DFT results

r2SCAN meta-GGA gives CaYCu2 in Amm2 a small-sphere absorption in water over the 400–700 nm range of 35 μm²/μm³ and a small-sphere absorption in water over the 700–1350 nm range of 4.3 μm²/μm³.
r2SCAN meta-GGA gives AlLa2Ni2Zn3 in Cm, no. 8 a small-sphere absorption in water over the 400–700 nm range of 14 μm²/μm³ and a small-sphere absorption in water over the 700–1350 nm range of 5.5 μm²/μm³.
r2SCAN meta-GGA gives ZrCo4Zn in F-43m a small-sphere absorption in water over the 400–700 nm range of 14 μm²/μm³ and a small-sphere absorption in water over the 700–1350 nm range of 4.5 μm²/μm³.
r2SCAN meta-GGA gives C5Ni3Sc4 in C2/m, no. 12 a small-sphere absorption in water over the 400–700 nm range of 19 μm²/μm³ and a small-sphere absorption in water over the 700–1350 nm range of 6.9 μm²/μm³.
r2SCAN+rVV10 gives AsBiSb2Y4 in P2/m, no. 10 a small-sphere absorption in water over the 400–700 nm range of 12 μm²/μm³ and a small-sphere absorption in water over the 700–1350 nm range of 4.6 μm²/μm³.
r2SCAN meta-GGA predicts that Au2GaYZn in I-4m2, no. 119 has a small-sphere absorption in water over the 400–700 nm range of 21 μm²/μm³ and a small-sphere absorption in water over the 700–1350 nm range of 5.1 μm²/μm³.
r2SCAN meta-GGA predicts that Sr2PdAu in P21/m has a small-sphere absorption in water over the 400–700 nm range of 25 μm²/μm³ and a small-sphere absorption in water over the 700–1350 nm range of 9.4 μm²/μm³.
r2SCAN+rVV10 gives Sr8AsP5 in I-4 a small-sphere absorption in water over the 400–700 nm range of 3.1 μm²/μm³ and a small-sphere absorption in water over the 700–1350 nm range of 14 μm²/μm³.
r2SCAN meta-GGA gives BaGe2Pt5 in Immm, no. 71 a small-sphere absorption in water over the 400–700 nm range of 18 μm²/μm³ and a small-sphere absorption in water over the 700–1350 nm range of 5.2 μm²/μm³.
r2SCAN meta-GGA predicts that ordered CaGa0.8Al0.2 in P4/mmm, no. 123 has a small-sphere absorption in water over the 400–700 nm range of 23 μm²/μm³ and a small-sphere absorption in water over the 700–1350 nm range of 6.0 μm²/μm³.
r2SCAN meta-GGA gives HfTiGa2 in P4/mmm a small-sphere absorption in water over the 400–700 nm range of 14 μm²/μm³ and a small-sphere absorption in water over the 700–1350 nm range of 6.4 μm²/μm³.
r2SCAN meta-GGA gives Ba3HfIr2O9 in P63/mmc a small-sphere absorption in water over the 400–700 nm range of 5.8 μm²/μm³ and a small-sphere absorption in water over the 700–1350 nm range of 2.8 μm²/μm³.